* Si(100) 2×1 with both atoms of every dimer bearing one I, etch step (*Si)2(*SiI)SiI + F(g) → (*Si)2SiIF + *SiI• (F• breaking the Si-Si dimer bond), 1.18 nm² cell: RPBE//r²SCAN+rVV10 (remark: not checked against measurements; includes the strain of a crowded layer) energy of reaction, separated reactants to product -2.72 eV
* dissociation of H from adsorbed SiHOC(CF₃)(CHC(CF₃)(O)), leaving SiOC(CF₃)(CHC(CF₃)(O))* with H* also adsorbed, at Cu(111): RPBE//rev-vdW-DF2 (remark: not checked against measurements) reaction energy relative to isolated adsorbed species, without coadsorbate interactions 0.08 eV
* reaction Hf(CH3O)(MeCp)2(CH3)* → Hf(CH3O)(MeCp)(CH3)* + (MeCp)* on Hf/N-terminated HfN(100): rev-vdW-DF2 (remark: this method puts whole depositions too far uphill) reaction energy relative to isolated adsorbed species, without coadsorbate interactions -0.88 eV
* SiBrCl₃(ads) → SiCl₃(ads) + Br(ads) on HfSi(210) (Si termination, b < c < a setting): rev-vdW-DF2 (remark: not checked against measurements) reaction energy relative to isolated adsorbed species, without coadsorbate interactions -2.24 eV
* reaction HCl* → Cl* + H* on Al/Cu-terminated η2-CuAl(001) (axes b < c < a): rev-vdW-DF2 (remark: not checked against measurements) reaction energy relative to isolated adsorbed species, without coadsorbate interactions -1.66 eV
* decomposition of surface-bound IrF₅ to surface-bound IrF₄ and fluorine adatom on Ir(100): RPBE//rev-vdW-DF2 (remark: this method puts whole depositions too far uphill) reaction energy relative to isolated adsorbed species, without coadsorbate interactions -0.29 eV
* alpha-AlF₃ (01-12), 5-fold coordinated site, ligand transfer F* + SiCl(CH3)3 → Cl* + SiF(CH3)3, which hands Cl to a top Al atom (originally bonded to 5 F), 1.92 nm² cell: ωB97M-V//r²SCAN+rVV10 (remark: not checked against measurements; the ligand ends on another atom) E(separated products) − E(most strongly bound state found) 1.81 eV
* clean Ge(001)-2×1, reaction S (adatom) + Ge (top layer) → S (top layer) + Ge (adatom) (an adatom's exchange into the top layer), 2.56 nm² cell: RPBE//r²SCAN+rVV10 (remark: not checked against measurements) energy of reaction 0.33 eV, reaction energy to the product at the most stable site found -0.16 eV
* the reaction CH3C(CH2)OH* → CH3C(CH)OH* + H* on Al/Ru-terminated RuAl(110): r²SCAN+rVV10//rev-vdW-DF2 (remark: not checked against measurements; the slab's lower magnetic state isn't used) reaction energy relative to isolated adsorbed species, without coadsorbate interactions -0.55 eV
* clean GaP(110) slab, etch step (*P)2(*PF)GaF → the surface without it + GaF(g) (GaF leaving; once the site has reacted with 1 F2), 1.25 nm² cell: r²SCAN+rVV10 (remark: not checked against measurements; it's only for a move to another site) energy change of the surface reaction up to the adsorbed products, without desorption 1.95 eV
* the reaction SiH2I2* → SiH2I* + I* on Si-terminated NbSi2(10-12) precovered with 5.2 I per nm², 1.53 nm² cell: r²SCAN+rVV10//rev-vdW-DF2 (remark: not checked against measurements; the surface itself rearranges; an adsorbed state may be short-lived) reaction energy relative to isolated adsorbed species, without coadsorbate interactions -0.81 eV
* H abstraction from adsorbed SiH₃N(C(CH₃)(NCH₃))(CH₃), giving SiH₂N(C(CH₃)(NCH₃))(CH₃)* and H*, on Ni/Si-terminated NiSi(010) (axes b < a < c): rev-vdW-DF2 (remark: not checked against measurements) reaction energy relative to isolated adsorbed species, without coadsorbate interactions -0.87 eV
* Ge(100)-2×1 with the dangling bond of every dimer atom saturated by one H, etch step (*Ge)2(*GeH)Ge• + SF4(g) → (*Ge)2(*GeH)GeF + SF3(g) (the dangling bond taking F from SF4), 1.28 nm² cell: HSE06-D3(BJ)//r²SCAN+rVV10 with a ωB97M-V cluster correction (remark: not checked against measurements; a structure isn't fully relaxed) reaction energy from separated reactants to separated products -0.68 eV
* hydrogenated amorphous silicon carbonitride (SiCN:H) with 21% H (modelled as Si46N32C26H28), reaction Si-H + HBr → Si-Br + H2 of one molecule with one Si-H bond, at one 1.49 Å bond picked for a low product, with the attacked Si bonded to 1 H, 2 N and 1 C, and the leaving H to 1 Si: r²SCAN on r²SCAN+rVV10 geometries (remark: the same calculation in r2SCAN+rVV10 missed its lab check on reaction energies; the glass is a bond-switching model; this glass's gap and easiest reactions may be those of defects) reaction energy (relative to the gas-phase molecule and pristine glass, by-product in the gas phase, negative if exothermic) -0.91 eV
* hydroxylated monoclinic HfO2(001), with 7.6 bridging OH per nm², reaction O-TaCl4* + H2O → O-TaCl3(OH)* + HCl (co-reactant's ligand exchange; following O-H* + TaCl5 → O-TaCl4* + HCl; the grafted Ta is bonded to two O of the surface), 1.06 nm² cell: r²SCAN+rVV10 (remark: not checked against measurements; other bonds change too) reaction energy from separated reactants to separated products 0.23 eV
* amorphous SiO₂ surface with an OH density of 4.1 nm⁻², reaction O-H* + O-SiMe2Cl* → (O)2SiMe2* + HCl (later ligand exchange; following O-H* + SiMe2Cl2 → O-SiMe2Cl* + HCl; the grafted Si is bonded to one O of the surface), 1.45 nm² cell: rev-vdW-DF2//r²SCAN+rVV10 (remark: not checked against measurements; one patch of a glass that a learned potential made) energy of reaction to the separated products 0.55 eV, pre-desorption reaction energy (to adsorbed products) 0.26 eV, desorption energy of the gas-phase product 0.29 eV